DFT results

DFT-PBEsol gives wurtzite ZnO with Ce on 4.17% of the cation sites and compensating vacancies on 4.17% of the cation sites (stress-free, one quasi-random Zn44Ce2O48 cell) (remark: not checked against measurements) an open-circuit LA velocity along c, v_L^D of 6.12 km s⁻¹.
harmonic transition-state theory on rev-vdW-DF2 gives the surface reaction Hf(CH3)2(a) → Hf(CH2)(CH3)(a) + H(a) on the Si termination of HfSi(210) (unit cell axes b < c < a) (remark: this method missed its lab check on barriers) a log10 of the forward rate coefficient in s⁻¹ at 200 °C of 3.3, a log10 of the forward rate coefficient in s⁻¹ at 300 °C of 5.0, a log10 of the forward rate coefficient in s⁻¹ at 400 °C of 6.2 and a common logarithm of the rate constant of the back reaction in s⁻¹ per site, at 300 °C and unit coverages of 7.8.